Computed values

H2O* decomposition to OH* and H* on the (211) face of rhodium carrying 1.7 acetylacetonate groups per square nanometer, 1.78 nm² cell, acac: acetylacetonate by harmonic transition-state theory on r2SCAN+rVV10//rev-vdW-DF2 (remark: the same calculation in rev-vdW-DF2 missed its lab check on clean surfaces' barriers; the slab's lower magnetic state isn't used) -> log10 of the forward rate constant in s⁻¹ (200 °C) 4.5, log10 of the forward rate constant in s⁻¹ (300 °C) 6.0, log10 of the forward rate constant in s⁻¹ (400 °C) 7.0, log10 of the backward rate constant in s⁻¹ (300 °C, per site at unit coverages) 2.2